Computed values

Q: What does r2SCAN+rVV10, harmonic give for ordered FrBaAs0.5P0.5 (#99) (element: Ba)?
A: The lowest zone-center optical phonon frequency (dispersion-corrected r2SCAN, negative if imaginary) is 24 cm^-1, the frequency of the top phonon branch at Γ at the r2SCAN level, ignoring LO-TO splitting is 186 cm^-1, the lowest phonon frequency at cell-doubling wave vectors from r2SCAN (negative values denote imaginary modes) is 6 cm^-1, the most negative vibrational frequency with the r2SCAN meta-GGA (0 if all frequencies are real) is 0 cm^-1, the upper limit of the r2SCAN phonon spectrum is 212 cm^-1 and the average phonon frequency ⟨ω⟩ calculated with r2SCAN is 83 cm^-1.